Relaxed structures from a DFT study of CH3 adsorbed on Al-terminated θ-CuAl2(001) precovered with 3.3 dmap per nm²

They can include metastable forms and reference structures, such as a clean host or a free molecule. Learned potentials proposed many of the starting structures, and made any amorphous part.

A slab (Al80C31Cu30H75N6O6), relaxed in rev-vdW-DF2 with the first 60 atoms held:
228
Lattice="13.5152 0 0 0 13.5152 0 0 0 27.5" pbc="T T F"
Al 2.275 0.068 6
Al 5.474 0.428 6
Al 13.447 2.275 6
Al 3.131 2.635 6
Al 7.681 2.771 6
Al 10.88 3.131 6
Al 5.338 4.978 6
Al 8.537 5.338 6
Al 13.087 5.474 6
Al 2.771 5.834 6
Al 10.744 7.681 6
Al 0.428 8.041 6
Al 4.978 8.177 6
Al 8.177 8.537 6
Al 2.635 10.384 6
Al 5.834 10.744 6
Al 10.384 10.88 6
Al 0.068 11.24 6
Al 8.041 13.087 6
Al 11.24 13.447 6
Cu 0 0 7.218
Cu 9.461 1.352 7.218
Cu 5.406 2.703 7.218
Cu 1.352 4.055 7.218
Cu 10.812 5.406 7.218
Cu 6.758 6.758 7.218
Cu 2.703 8.109 7.218
Cu 12.164 9.461 7.218
Cu 8.109 10.812 7.218
Cu 4.055 12.164 7.218
Al 3.987 0.924 8.435
Al 7.186 1.284 8.435
Al 11.736 1.419 8.435
Al 1.419 1.779 8.435
Al 9.393 3.627 8.435
Al 12.591 3.987 8.435
Al 3.627 4.122 8.435
Al 6.826 4.482 8.435
Al 1.284 6.33 8.435
Al 4.482 6.69 8.435
Al 9.033 6.826 8.435
Al 12.232 7.186 8.435
Al 6.69 9.033 8.435
Al 9.889 9.393 8.435
Al 0.924 9.529 8.435
Al 4.122 9.889 8.435
Al 12.096 11.736 8.435
Al 1.779 12.096 8.435
Al 6.33 12.232 8.435
Al 9.529 12.591 8.435
Cu 0 0 9.653
Cu 9.461 1.352 9.653
Cu 5.406 2.703 9.653
Cu 1.352 4.055 9.653
Cu 10.812 5.406 9.653
Cu 6.758 6.758 9.653
Cu 2.703 8.109 9.653
Cu 12.164 9.461 9.653
Cu 8.109 10.812 9.653
Cu 4.055 12.164 9.653
Al 2.308 0.157 10.735
Al 5.604 0.395 10.686
Al 2.824 5.821 10.716
Al 10.652 7.735 10.703
Al 11.208 13.405 10.741
Al 13.445 2.263 10.81
Al 10.823 3.117 10.837
Al 5.34 5.002 10.759
Al 8.502 5.285 10.799
Al 0.408 7.96 10.755
Al 4.987 8.152 10.818
Al 2.647 10.363 10.83
Al 5.852 10.71 10.777
Al 10.379 10.895 10.768
Al 0.079 11.243 10.85
Al 3.124 2.655 10.857
Al 7.654 2.755 10.87
Al 13.083 5.451 10.857
Al 8.106 8.607 10.885
Al 8.115 13.09 10.899
Cu 0.025 0.013 12.149
Cu 5.392 2.73 12.101
Cu 10.76 5.368 12.142
Cu 12.219 9.466 12.116
Cu 4.076 12.136 12.091
Cu 9.341 1.398 12.217
Cu 1.341 3.965 12.191
Cu 6.749 6.848 12.161
Cu 2.769 8.056 12.171
Cu 8.124 10.863 12.169
Al 4.058 0.9 12.891
Al 3.709 4.433 12.937
Al 9.105 7.004 12.925
Al 4.426 9.813 12.932
Al 11.815 11.824 12.947
Al 1.812 12.114 12.924
Al 11.637 1.34 13.004
Al 12.481 3.81 12.971
Al 6.81 4.548 13.015
Al 1.325 6.274 13.005
Al 12.116 7.204 12.996
Al 0.974 9.478 12.977
Al 6.364 12.454 12.989
Al 9.964 9.479 13.115
Al 9.294 3.696 13.333
Al 7.117 1.521 13.494
Al 1.104 1.802 13.493
Al 6.913 9.054 13.491
Al 9.29 12.716 13.511
Al 4.634 6.906 13.562
O 2.819 1.259 14.222
O 1.37 10.831 14.226
O 13.428 6.642 14.275
O 6.96 1.834 15.221
O 7.204 8.855 15.196
H 10.245 5.918 15.278
O 4.55 7.097 15.316
H 8.456 6.018 15.381
H 0.223 8.387 15.361
H 12.153 1.808 15.545
H 13.473 3.93 15.499
H 2.318 6.973 15.475
C 9.322 12.81 15.518
C 3.143 1.446 15.621
H 4.91 4.398 15.616
C 0.159 7.297 15.553
H 3.769 10.399 15.553
C 1.678 10.971 15.645
H 5.16 0.63 15.679
N 0.725 1.964 15.675
H 3.546 2.469 15.742
H 1.714 3.826 15.719
N 9.272 4.083 15.665
H 2.66 9.029 15.692
H 9.996 0.117 15.814
H 11.345 3.839 15.824
C 9.357 5.546 15.805
H 13.046 10.875 15.816
H 1.995 12.02 15.76
H 3.854 12.925 15.835
H 12.996 0.274 15.905
H 7.191 4.225 15.889
H 8.549 10.26 15.885
H 9.762 11.878 15.908
C 0.755 3.394 16.035
C 2.831 10.06 16.023
H 8.343 12.965 15.994
C 4.164 0.432 16.102
C 12.971 1.351 16.11
C 1.457 6.811 16.142
H 11.6 7.57 16.059
H 10.389 2.406 16.288
C 10.437 3.498 16.338
H 6.21 6.416 16.328
C 7.756 9.583 16.264
H 6.504 11.372 16.327
H 1.568 0.205 16.41
C 1.836 1.27 16.365
H 8.617 1.606 16.42
C 7.684 2.195 16.363
C 8.024 3.683 16.366
H 1.403 5.741 16.377
H 12.243 5.957 16.45
C 5.102 6.412 16.422
C 4.618 4.965 16.515
C 12.476 7.042 16.476
C 0.401 10.811 16.494
H 3.521 4.942 16.601
H 9.221 8.092 16.695
H 5.709 9.848 16.788
H 9.42 5.821 16.875
C 6.635 10.428 16.915
H 0.376 9.813 16.988
H 0.625 3.515 17.128
H 1.653 7.358 17.074
H 2.979 10.047 17.113
H 4.252 0.495 17.199
H 12.819 1.508 17.196
C 8.393 8.585 17.221
H 11.698 12.001 17.253
H 1.925 1.633 17.407
H 10.476 3.81 17.403
H 8.114 4.049 17.41
H 5.031 4.47 17.405
H 7.656 7.823 17.506
N 0.272 11.89 17.48
H 6.601 0.808 17.626
C 6.871 1.871 17.62
H 5.945 2.466 17.648
H 3.639 7.462 17.564
C 4.699 7.201 17.687
H 5.268 8.155 17.712
H 11.263 9.021 17.744
N 12.716 7.504 17.849
H 8.774 9.053 18.138
H 2.292 11.926 18.109
C 12.449 11.934 18.054
H 8.837 11.215 18.205
N 6.798 10.692 18.344
H 7.743 12.616 18.254
H 0.502 5.916 18.376
C 11.579 8.212 18.417
H 7.455 2.085 18.53
H 6.753 5.738 18.546
C 1.281 11.815 18.527
H 5.235 12.156 18.507
H 10.703 7.549 18.595
C 7.903 11.589 18.646
C 13.123 6.43 18.747
H 12.217 11.045 18.679
H 12.353 12.827 18.692
H 4.759 10.447 18.771
H 12.316 5.67 18.881
C 5.565 11.178 18.934
N 4.821 6.474 18.952
H 1.244 10.851 19.087
H 1.123 12.634 19.245
C 6.207 6.263 19.344
H 11.868 8.655 19.382
H 6.74 7.217 19.556
H 13.359 6.85 19.736
H 3.036 7.261 19.73
H 8.035 11.654 19.738
C 4.095 7.156 20.011
H 5.697 11.312 20.019
H 6.244 5.638 20.25
H 4.499 8.174 20.225
H 4.151 6.569 20.94

A slab (Al80C31Cu30H75N6O6), relaxed in rev-vdW-DF2 with the first 60 atoms held:
228
Lattice="13.5152 0 0 0 13.5152 0 0 0 27.5" pbc="T T F"
Al 2.275 0.068 6
Al 5.474 0.428 6
Al 13.447 2.275 6
Al 3.131 2.635 6
Al 7.681 2.771 6
Al 10.88 3.131 6
Al 5.338 4.978 6
Al 8.537 5.338 6
Al 13.087 5.474 6
Al 2.771 5.834 6
Al 10.744 7.681 6
Al 0.428 8.041 6
Al 4.978 8.177 6
Al 8.177 8.537 6
Al 2.635 10.384 6
Al 5.834 10.744 6
Al 10.384 10.88 6
Al 0.068 11.24 6
Al 8.041 13.087 6
Al 11.24 13.447 6
Cu 0 0 7.218
Cu 9.461 1.352 7.218
Cu 5.406 2.703 7.218
Cu 1.352 4.055 7.218
Cu 10.812 5.406 7.218
Cu 6.758 6.758 7.218
Cu 2.703 8.109 7.218
Cu 12.164 9.461 7.218
Cu 8.109 10.812 7.218
Cu 4.055 12.164 7.218
Al 3.987 0.924 8.435
Al 7.186 1.284 8.435
Al 11.736 1.419 8.435
Al 1.419 1.779 8.435
Al 9.393 3.627 8.435
Al 12.591 3.987 8.435
Al 3.627 4.122 8.435
Al 6.826 4.482 8.435
Al 1.284 6.33 8.435
Al 4.482 6.69 8.435
Al 9.033 6.826 8.435
Al 12.232 7.186 8.435
Al 6.69 9.033 8.435
Al 9.889 9.393 8.435
Al 0.924 9.529 8.435
Al 4.122 9.889 8.435
Al 12.096 11.736 8.435
Al 1.779 12.096 8.435
Al 6.33 12.232 8.435
Al 9.529 12.591 8.435
Cu 0 0 9.653
Cu 9.461 1.352 9.653
Cu 5.406 2.703 9.653
Cu 1.352 4.055 9.653
Cu 10.812 5.406 9.653
Cu 6.758 6.758 9.653
Cu 2.703 8.109 9.653
Cu 12.164 9.461 9.653
Cu 8.109 10.812 9.653
Cu 4.055 12.164 9.653
Al 5.539 0.394 10.703
Al 13.42 2.287 10.724
Al 5.276 5 10.698
Al 2.619 10.36 10.737
Al 10.405 10.985 10.706
Al 0.122 11.199 10.677
Al 2.261 0.103 10.841
Al 7.66 2.795 10.847
Al 10.903 3.13 10.774
Al 8.499 5.298 10.779
Al 2.772 5.807 10.806
Al 10.731 7.676 10.806
Al 0.442 8.005 10.82
Al 4.971 8.167 10.818
Al 8.188 8.553 10.837
Al 5.815 10.703 10.767
Al 8.108 13.078 10.838
Al 3.104 2.655 10.932
Al 13.097 5.417 10.868
Al 11.227 13.493 10.858
Cu 5.325 2.72 12.127
Cu 6.794 6.803 12.131
Cu 2.677 8.107 12.126
Cu 12.238 9.429 12.121
Cu 3.967 12.145 12.087
Cu 13.5 13.485 12.111
Cu 9.448 1.35 12.207
Cu 1.352 4.021 12.182
Cu 10.824 5.362 12.183
Cu 8.132 10.867 12.168
Al 12.026 11.717 12.843
Al 9.938 9.447 12.892
Al 1.603 11.712 12.896
Al 4.006 0.866 12.985
Al 7.044 1.17 12.954
Al 11.849 1.718 12.97
Al 9.257 3.674 13.007
Al 4.452 6.553 12.982
Al 9.064 6.833 13.017
Al 12.386 7.111 12.955
Al 6.536 9.117 13.026
Al 6.219 12.207 13.022
Al 1.267 1.769 13.095
Al 6.498 4.585 13.082
Al 1.33 6.292 13.1
Al 4.056 9.898 13.068
Al 3.579 4.074 13.471
Al 9.127 12.732 13.516
Al 12.679 4.202 13.6
Al 0.845 9.23 13.567
O 9.524 8.212 14.244
O 10.828 12.123 14.206
O 2.649 1.163 14.274
O 7.846 4.07 14.296
H 2.315 12.769 15.031
O 12.52 4.542 15.333
O 0.557 9.088 15.299
H 11.546 0.112 15.436
C 2.474 0.283 15.422
H 8.032 1.508 15.447
H 10.09 4.838 15.423
H 9.803 1.456 15.536
C 3.329 3.841 15.45
H 7.718 5.761 15.512
H 2.569 7.337 15.53
H 12.052 8.009 15.508
H 3.096 9.031 15.541
H 13.269 11.824 15.456
C 11.229 12.568 15.523
H 4.638 0.227 15.599
H 0.356 0.686 15.613
C 7.938 4.68 15.626
C 9.94 8.503 15.619
H 10.242 9.566 15.603
H 2.326 3.457 15.68
H 10.98 6.595 15.714
N 8.84 13.09 15.689
H 3.552 11.225 15.795
H 6.739 13.081 15.795
C 8.882 1.026 15.949
H 4.066 3.157 15.896
H 3.427 4.824 15.94
H 11.976 2.089 16.016
H 5.865 4.388 16.044
C 11.133 7.644 15.996
H 7.816 8.556 15.954
H 7.511 11.476 16.005
H 12.098 10.668 16.098
C 12.361 11.734 16.072
C 1.27 0.707 16.227
C 9.338 4.497 16.15
H 4.787 6.714 16.186
C 2.631 8.252 16.174
H 5.238 8.435 16.184
C 7.586 12.546 16.243
C 3.747 0.291 16.273
H 0.537 3.583 16.326
H 6.844 2.948 16.353
H 9.544 3.441 16.352
H 5.208 11.447 16.399
C 9.984 12.441 16.37
C 13.011 3.914 16.502
C 6.82 4.054 16.478
C 1.198 8.691 16.49
H 9.729 11.379 16.51
H 1.415 1.725 16.612
C 8.727 8.415 16.561
C 4.138 11.454 16.698
H 3.81 1.259 16.797
C 4.827 7.633 16.819
C 12.179 2.696 16.91
H 0.649 7.812 16.893
H 8.826 1.214 17.037
H 8.664 7.403 17.027
H 1.144 0.021 17.078
H 9.487 5.07 17.077
H 11.312 7.668 17.081
H 1.511 10.752 17.111
H 12.611 12.068 17.09
N 3.513 8.025 17.312
N 3.717 12.732 17.255
H 7.568 12.674 17.342
H 11.228 3.008 17.362
H 0.233 5.761 17.364
H 3.971 10.643 17.423
H 10.134 12.889 17.371
C 1.129 9.81 17.53
C 13.01 4.966 17.621
H 12.013 5.437 17.606
N 8.74 9.472 17.578
H 6.646 9.68 17.589
H 12.704 2.079 17.654
H 2.78 6.059 17.736
H 5.511 7.444 17.658
H 0.087 9.968 17.846
N 6.831 4.432 17.894
H 4.803 5 17.852
H 10.813 9.513 18.004
C 2.979 7.034 18.233
C 7.473 9.528 18.295
H 5.512 13.212 18.345
H 1.21 3.058 18.424
H 8.732 3.608 18.387
C 5.481 4.383 18.448
H 1.729 9.566 18.419
H 5.071 3.345 18.467
C 9.851 9.374 18.515
C 4.418 13.052 18.486
H 7.345 2.519 18.701
C 7.689 3.581 18.715
H 2.035 7.381 18.674
H 3.997 0.452 18.93
H 7.267 8.601 18.875
N 13.215 4.428 18.964
H 9.878 8.396 19.049
H 7.488 10.374 18.999
H 1.841 4.592 19.085
H 3.696 6.867 19.051
C 1.019 3.847 19.165
H 4.288 12.228 19.203
H 9.754 10.17 19.268
H 5.493 4.761 19.482
H 7.653 3.932 19.757
H 11.9 5.8 19.854
H 0.101 6.311 19.924
C 12.93 5.432 19.975
H 1.068 3.391 20.166
H 13.025 4.989 20.978

A slab (Al80C31Cu30H75N6O6), relaxed in rev-vdW-DF2 with the first 60 atoms held:
228
Lattice="13.5152 0 0 0 13.5152 0 0 0 27.5" pbc="T T F"
Al 2.275 0.068 6
Al 5.474 0.428 6
Al 13.447 2.275 6
Al 3.131 2.635 6
Al 7.681 2.771 6
Al 10.88 3.131 6
Al 5.338 4.978 6
Al 8.537 5.338 6
Al 13.087 5.474 6
Al 2.771 5.834 6
Al 10.744 7.681 6
Al 0.428 8.041 6
Al 4.978 8.177 6
Al 8.177 8.537 6
Al 2.635 10.384 6
Al 5.834 10.744 6
Al 10.384 10.88 6
Al 0.068 11.24 6
Al 8.041 13.087 6
Al 11.24 13.447 6
Cu 0 0 7.218
Cu 9.461 1.352 7.218
Cu 5.406 2.703 7.218
Cu 1.352 4.055 7.218
Cu 10.812 5.406 7.218
Cu 6.758 6.758 7.218
Cu 2.703 8.109 7.218
Cu 12.164 9.461 7.218
Cu 8.109 10.812 7.218
Cu 4.055 12.164 7.218
Al 3.987 0.924 8.435
Al 7.186 1.284 8.435
Al 11.736 1.419 8.435
Al 1.419 1.779 8.435
Al 9.393 3.627 8.435
Al 12.591 3.987 8.435
Al 3.627 4.122 8.435
Al 6.826 4.482 8.435
Al 1.284 6.33 8.435
Al 4.482 6.69 8.435
Al 9.033 6.826 8.435
Al 12.232 7.186 8.435
Al 6.69 9.033 8.435
Al 9.889 9.393 8.435
Al 0.924 9.529 8.435
Al 4.122 9.889 8.435
Al 12.096 11.736 8.435
Al 1.779 12.096 8.435
Al 6.33 12.232 8.435
Al 9.529 12.591 8.435
Cu 0 0 9.653
Cu 9.461 1.352 9.653
Cu 5.406 2.703 9.653
Cu 1.352 4.055 9.653
Cu 10.812 5.406 9.653
Cu 6.758 6.758 9.653
Cu 2.703 8.109 9.653
Cu 12.164 9.461 9.653
Cu 8.109 10.812 9.653
Cu 4.055 12.164 9.653
Al 5.54 0.394 10.701
Al 13.422 2.287 10.725
Al 5.276 5 10.701
Al 2.619 10.359 10.737
Al 10.405 10.983 10.708
Al 0.123 11.198 10.677
Al 2.262 0.104 10.841
Al 7.662 2.793 10.847
Al 10.904 3.129 10.771
Al 8.5 5.296 10.779
Al 2.773 5.808 10.807
Al 10.729 7.676 10.806
Al 0.442 8.006 10.82
Al 4.969 8.165 10.819
Al 8.187 8.552 10.838
Al 5.813 10.701 10.765
Al 8.108 13.076 10.836
Al 3.107 2.656 10.932
Al 13.099 5.417 10.866
Al 11.228 13.492 10.857
Cu 5.329 2.722 12.128
Cu 6.795 6.801 12.132
Cu 2.676 8.11 12.127
Cu 12.232 9.428 12.12
Cu 3.965 12.146 12.086
Cu 13.502 13.487 12.111
Cu 9.448 1.344 12.208
Cu 1.356 4.021 12.183
Cu 10.826 5.361 12.181
Cu 8.127 10.862 12.165
Al 12.028 11.718 12.843
Al 12.387 7.109 12.949
Al 9.934 9.447 12.896
Al 1.603 11.712 12.897
Al 4.012 0.868 12.984
Al 7.045 1.169 12.953
Al 11.848 1.716 12.971
Al 9.268 3.666 13.006
Al 4.453 6.556 12.986
Al 9.065 6.829 13.016
Al 6.532 9.114 13.025
Al 6.215 12.209 13.016
Al 1.271 1.769 13.095
Al 6.51 4.584 13.082
Al 1.332 6.293 13.101
Al 4.053 9.902 13.073
Al 3.583 4.077 13.473
Al 9.121 12.72 13.511
Al 12.683 4.2 13.59
Al 0.836 9.231 13.566
O 9.52 8.208 14.247
O 10.825 12.126 14.199
O 2.656 1.165 14.273
O 7.862 4.063 14.293
H 2.341 12.767 15.03
O 12.532 4.533 15.325
O 0.535 9.084 15.296
H 11.513 0.118 15.443
C 2.486 0.284 15.421
H 10.131 4.746 15.44
H 13.267 11.858 15.448
H 7.955 1.438 15.471
C 3.351 3.852 15.456
H 7.79 5.754 15.513
H 2.589 7.379 15.528
H 12.061 7.925 15.478
C 11.215 12.568 15.52
H 4.649 0.225 15.604
H 0.365 0.675 15.602
H 9.729 1.428 15.563
C 7.97 4.665 15.624
C 9.964 8.47 15.618
H 3.071 9.086 15.554
H 10.296 9.525 15.611
H 2.361 3.446 15.701
H 10.954 6.535 15.673
N 8.814 13.038 15.684
H 6.715 12.975 15.779
H 4.109 3.188 15.897
H 3.433 4.84 15.938
H 3.531 11.241 15.885
C 8.817 0.97 15.968
H 11.934 2.095 16.022
H 5.887 4.454 16.046
C 11.137 7.575 15.969
H 7.847 8.569 15.989
H 7.522 11.385 15.957
H 12.114 10.678 16.079
C 12.361 11.749 16.063
C 1.275 0.696 16.221
C 9.359 4.429 16.157
H 4.826 6.821 16.194
C 2.622 8.291 16.178
H 5.225 8.555 16.217
C 7.572 12.45 16.22
C 3.757 0.314 16.275
H 6.809 2.971 16.332
H 0.547 3.529 16.273
H 9.523 3.365 16.356
C 9.972 12.409 16.364
C 13.037 3.89 16.48
C 6.829 4.076 16.471
C 1.177 8.691 16.488
H 9.74 11.341 16.499
H 5.188 11.441 16.494
H 1.414 1.712 16.613
C 8.764 8.398 16.578
H 3.821 1.299 16.765
C 4.831 7.734 16.838
C 4.116 11.486 16.784
C 12.182 2.695 16.911
H 0.647 7.796 16.881
H 8.685 7.38 17.03
H 1.149 0.006 17.069
H 8.754 1.14 17.058
H 9.519 4.992 17.089
H 11.328 7.578 17.052
H 1.452 10.75 17.13
H 12.604 12.077 17.085
H 0.334 5.713 17.323
N 3.501 8.081 17.321
H 7.545 12.554 17.321
N 3.723 12.791 17.295
H 11.256 3.033 17.393
H 10.109 12.854 17.368
C 1.077 9.799 17.537
H 3.925 10.703 17.533
H 12.713 2.061 17.636
C 13.097 4.939 17.6
H 12.113 5.435 17.614
N 8.82 9.438 17.611
H 2.824 6.09 17.728
H 5.51 7.555 17.683
H 6.732 9.68 17.682
H 0.03 9.939 17.841
N 6.865 4.438 17.892
H 4.879 5.133 17.855
H 10.905 9.446 17.98
C 2.989 7.068 18.231
H 5.541 13.287 18.339
H 1.29 3.003 18.358
H 8.711 3.493 18.369
C 5.516 4.473 18.449
C 7.575 9.499 18.362
H 1.67 9.556 18.431
H 5.039 3.464 18.467
C 9.955 9.312 18.516
C 4.447 13.148 18.503
H 7.259 2.489 18.68
C 7.669 3.528 18.702
H 2.03 7.385 18.663
H 4.045 0.57 18.917
N 13.326 4.391 18.936
H 7.367 8.561 18.927
H 1.957 4.527 19.003
H 9.984 8.326 19.036
C 1.127 3.793 19.104
H 3.702 6.919 19.056
H 7.622 10.328 19.085
H 9.89 10.099 19.282
H 4.317 12.354 19.253
H 5.554 4.848 19.483
H 7.659 3.871 19.747
H 12.041 5.765 19.865
H 0.247 6.261 19.907
C 13.07 5.387 19.962
H 1.196 3.336 20.103
H 13.179 4.933 20.959

A slab (Al80C31Cu30H75N6O6), relaxed in rev-vdW-DF2 with the first 60 atoms held:
228
Lattice="13.5152 0 0 0 13.5152 0 0 0 27.5" pbc="T T F"
Al 2.275 0.068 6
Al 5.474 0.428 6
Al 13.447 2.275 6
Al 3.131 2.635 6
Al 7.681 2.771 6
Al 10.88 3.131 6
Al 5.338 4.978 6
Al 8.537 5.338 6
Al 13.087 5.474 6
Al 2.771 5.834 6
Al 10.744 7.681 6
Al 0.428 8.041 6
Al 4.978 8.177 6
Al 8.177 8.537 6
Al 2.635 10.384 6
Al 5.834 10.744 6
Al 10.384 10.88 6
Al 0.068 11.24 6
Al 8.041 13.087 6
Al 11.24 13.447 6
Cu 0 0 7.218
Cu 9.461 1.352 7.218
Cu 5.406 2.703 7.218
Cu 1.352 4.055 7.218
Cu 10.812 5.406 7.218
Cu 6.758 6.758 7.218
Cu 2.703 8.109 7.218
Cu 12.164 9.461 7.218
Cu 8.109 10.812 7.218
Cu 4.055 12.164 7.218
Al 3.987 0.924 8.435
Al 7.186 1.284 8.435
Al 11.736 1.419 8.435
Al 1.419 1.779 8.435
Al 9.393 3.627 8.435
Al 12.591 3.987 8.435
Al 3.627 4.122 8.435
Al 6.826 4.482 8.435
Al 1.284 6.33 8.435
Al 4.482 6.69 8.435
Al 9.033 6.826 8.435
Al 12.232 7.186 8.435
Al 6.69 9.033 8.435
Al 9.889 9.393 8.435
Al 0.924 9.529 8.435
Al 4.122 9.889 8.435
Al 12.096 11.736 8.435
Al 1.779 12.096 8.435
Al 6.33 12.232 8.435
Al 9.529 12.591 8.435
Cu 0 0 9.653
Cu 9.461 1.352 9.653
Cu 5.406 2.703 9.653
Cu 1.352 4.055 9.653
Cu 10.812 5.406 9.653
Cu 6.758 6.758 9.653
Cu 2.703 8.109 9.653
Cu 12.164 9.461 9.653
Cu 8.109 10.812 9.653
Cu 4.055 12.164 9.653
Al 2.308 0.158 10.735
Al 5.604 0.395 10.686
Al 2.823 5.821 10.716
Al 10.652 7.735 10.702
Al 11.208 13.405 10.741
Al 13.445 2.263 10.81
Al 10.823 3.117 10.836
Al 5.34 5.002 10.759
Al 8.502 5.285 10.798
Al 0.408 7.96 10.755
Al 4.986 8.152 10.819
Al 2.646 10.364 10.829
Al 5.852 10.71 10.777
Al 10.379 10.895 10.768
Al 0.078 11.244 10.85
Al 3.124 2.655 10.857
Al 7.654 2.754 10.87
Al 13.084 5.452 10.856
Al 8.106 8.607 10.885
Al 8.115 13.09 10.899
Cu 0.025 0.015 12.149
Cu 5.391 2.73 12.101
Cu 10.761 5.369 12.141
Cu 12.219 9.467 12.116
Cu 4.076 12.136 12.09
Cu 9.341 1.397 12.217
Cu 1.34 3.966 12.19
Cu 6.748 6.847 12.161
Cu 2.768 8.056 12.171
Cu 8.124 10.863 12.168
Al 4.058 0.899 12.891
Al 3.708 4.433 12.936
Al 9.105 7.004 12.923
Al 4.423 9.813 12.932
Al 11.814 11.825 12.948
Al 1.813 12.117 12.923
Al 11.637 1.34 13.005
Al 12.48 3.81 12.969
Al 6.813 4.547 13.014
Al 1.325 6.275 13.005
Al 12.116 7.205 12.995
Al 0.974 9.48 12.976
Al 6.364 12.452 12.99
Al 9.963 9.479 13.115
Al 9.297 3.696 13.333
Al 7.117 1.519 13.49
Al 1.105 1.804 13.492
Al 6.911 9.055 13.488
Al 9.289 12.715 13.512
Al 4.633 6.906 13.562
O 2.819 1.257 14.222
O 1.371 10.834 14.224
O 13.426 6.644 14.275
O 6.96 1.838 15.217
O 7.201 8.852 15.193
H 10.242 5.927 15.277
O 4.549 7.093 15.316
H 8.452 6.018 15.377
H 0.225 8.396 15.351
H 12.156 1.819 15.54
H 13.475 3.942 15.49
H 2.315 6.974 15.478
C 0.157 7.307 15.55
C 9.319 12.802 15.519
C 3.144 1.456 15.618
H 4.912 4.393 15.603
H 3.768 10.406 15.556
C 1.677 10.979 15.643
H 5.161 0.64 15.679
N 0.728 1.977 15.673
H 3.547 2.48 15.73
H 1.715 3.84 15.706
N 9.277 4.088 15.663
H 2.658 9.036 15.696
H 9.999 0.104 15.819
H 11.352 3.851 15.821
C 9.356 5.551 15.802
H 13.045 10.887 15.81
H 1.995 12.028 15.755
H 13.001 0.287 15.912
H 7.196 4.222 15.89
H 8.543 10.253 15.894
H 9.754 11.866 15.905
H 3.855 12.937 15.853
C 0.757 3.408 16.026
H 11.597 7.586 16.047
C 2.829 10.069 16.025
H 8.342 12.96 15.996
C 4.167 0.446 16.107
C 12.974 1.366 16.11
C 1.452 6.822 16.145
H 10.4 2.417 16.294
C 10.445 3.51 16.338
H 6.209 6.408 16.326
C 7.748 9.575 16.267
H 6.493 11.362 16.329
H 1.57 0.221 16.417
C 1.838 1.286 16.365
H 8.633 1.606 16.394
C 7.697 2.192 16.354
C 8.031 3.681 16.364
H 1.395 5.755 16.392
C 5.101 6.403 16.419
C 4.619 4.955 16.504
H 12.238 5.978 16.459
C 12.471 7.063 16.472
C 0.399 10.823 16.49
H 3.521 4.93 16.589
H 9.21 8.082 16.699
H 5.699 9.836 16.787
H 9.415 5.826 16.873
C 6.624 10.417 16.916
H 0.371 9.827 16.987
H 0.63 3.534 17.119
H 1.649 7.379 17.072
H 2.975 10.057 17.116
H 4.258 0.522 17.203
H 12.82 1.531 17.194
C 8.378 8.573 17.222
H 11.696 12.019 17.239
H 1.929 1.654 17.405
H 10.484 3.827 17.401
H 8.122 4.043 17.41
H 5.031 4.455 17.392
H 7.639 7.809 17.498
N 0.269 11.905 17.472
H 6.625 0.794 17.613
C 6.9 1.855 17.617
H 3.636 7.444 17.567
H 5.977 2.453 17.665
C 4.697 7.185 17.688
H 5.263 8.14 17.719
H 11.251 9.052 17.714
N 12.708 7.541 17.84
C 12.445 11.957 18.042
H 8.753 9.035 18.145
H 2.287 11.939 18.107
H 8.827 11.196 18.211
N 6.786 10.679 18.345
H 7.737 12.6 18.258
H 0.493 5.959 18.388
C 11.569 8.254 18.397
H 7.497 2.055 18.522
H 6.753 5.719 18.538
C 1.275 11.832 18.523
H 5.225 12.147 18.506
H 10.696 7.591 18.585
H 12.209 11.073 18.673
C 7.893 11.573 18.65
H 12.348 12.855 18.673
C 13.114 6.478 18.752
H 4.746 10.438 18.771
H 12.307 5.721 18.895
N 4.821 6.45 18.949
C 5.553 11.169 18.934
H 1.234 10.871 19.087
H 1.117 12.655 19.236
C 6.207 6.238 19.34
H 11.857 8.711 19.356
H 6.739 7.192 19.558
H 13.35 6.911 19.736
H 3.033 7.228 19.732
H 8.024 11.637 19.742
C 4.093 7.124 20.012
H 5.684 11.303 20.019
H 6.244 5.608 20.242
H 4.494 8.141 20.233
H 4.15 6.53 20.937
